With harmonic transition-state theory on r2SCAN+rVV10//rev-vdW-DF2, we obtain for the reaction Ru(PhEt)(chd)* → Ru(cyclo[C(CHCH3)CHCHCHCHCH])(chd)* + H* on Ru(0001) precovered with 10.1 H per nm² (1.59 nm² cell, PhEt: ethylbenzene, chd: 1,3-cyclohexadiene) (remark: the same calculation in rev-vdW-DF2 missed its lab check on clean surfaces' barriers; the search may have missed a lower arrangement of the layer; any barrier to entering the layer is left out; may be too fast, as any rise to the separated fragments isn't counted) a log10 of the probability of reaction per impinging gas molecule at 300 °C, provided the layer does not block it of 0.0.

With harmonic transition-state theory on RPBE//rev-vdW-DF2, we obtain for the reaction Mo((CH3)3CN)2(N(CH3)2)2* → Mo((CH3)3CN)(N(CH3)2)2* + (CH3)3CN* on Mo(110) precovered with 9.1 NH per nm² (slab cell with a surface area of 1.75 nm²) (remark: the layer rearranges into a higher form than its reference, and a lower one may exist; may be too fast, as any rise to the separated fragments isn't counted) a log10 of the probability of reaction per impinging gas molecule at 300 °C, provided the layer does not block it of -62.0.

With harmonic transition-state theory on rev-vdW-DF2, we obtain for the loss of one H atom from adsorbed HCOOH to the Rh(111) surface, leaving HCOO* and H*, at a CO precoverage of 9.9 per nm² (slab cell with a surface area of 1.01 nm²) (remark: this method missed its lab check on clean surfaces' barriers; the barrier may be too high, as the path starts above the reactants' lowest state; any barrier to entering the layer is left out) a log10 of the probability of reaction per impinging gas molecule at 300 °C, provided the layer does not block it of -3.8.